Calculated properties

4H-Ge (P63/mmc), neutral H interstitial, 32-atom cell by MS2 → calculated energy of the lowest unoccupied state relative to the highest occupied state 0.000 eV